{"compound": "tetragonal NaTmMg₂Pb₄", "space_group": "#139", "method": "r2SCAN", "remark": "4f moments left out", "net moment [μB per atom]": 0.0}